The (1 0 0) surface of orthorhombic VRh in #65 (8.6 Å thin film) was studied in r2SCAN, where its average nearest-neighbor distance equals 2.424 Å, its separation of the film's two opposite outermost atomic planes equals 7.878 Å and its minimum atomic pair distance r$_{min}$ equals 2.223 Å.

The (100) surface of TiNbSb in I4mm (7.0 Å film) was studied in r2SCAN, where its average nearest-neighbor distance equals 2.773 Å, its separation of the film's two opposite outermost atomic planes equals 5.436 Å and its minimum atomic pair distance r$_{min}$ equals 2.730 Å.

Within HSE06, the (1 0 0) surface of alpha-TeO$_{2}$ in #92 (7.3 Å thin film) is found to have an average nearest-neighbor distance of 1.856 Å, a separation of the film's two opposite outermost atomic planes of 6.607 Å and a minimum atomic pair distance r$_{min}$ of 1.811 Å.

Within r2SCAN+D3(BJ), an isolated sheet of monoclinic Zr$_{4}$TaS$_{10}$ in #12 (1L) is found to have an average nearest-neighbor distance of 2.524 Å, a thickness excluding van der Waals radii of 2.960 Å, a unit-cell parameter a of 3.606 Å and a lattice constant b of 31.34 Å.

Within r2SCAN, the (1 1 0) surface of tetragonal Ni$_{3}$ZnAl$_{2}$ in #123 (6.1 Å thin film) is found to have an average nearest-neighbor distance of 2.416 Å, a separation of the film's two opposite outermost atomic planes of 4.216 Å and a minimum atomic pair distance r$_{min}$ of 2.349 Å.

Within r2SCAN, the (1 0 0) surface of tetragonal GaMoO$_{4}$F in #129 (13.6 Å thin film) is found to have an average nearest-neighbor distance of 1.807 Å, a separation of the film's two opposite outermost atomic planes of 13.09 Å and a minimum atomic pair distance r$_{min}$ of 1.683 Å.

The (0 1 0) surface of monoclinic Cs$_{2}$SnHg$_{2}$Te$_{4}$ in #12 (9.4 Å thin film) was studied in HSE06, where its average nearest-neighbor distance equals 2.989 Å, its separation of the film's two opposite outermost atomic planes equals 7.869 Å and its minimum atomic pair distance r$_{min}$ equals 2.627 Å.

The (0 0 1) surface of monoclinic Co$_{2}$SnGe in #14 (5.4 Å thin film) was studied in PBEsol, where its average nearest-neighbor distance equals 2.389 Å, its separation of the film's two opposite outermost atomic planes equals 4.673 Å and its minimum atomic pair distance r$_{min}$ equals 2.318 Å.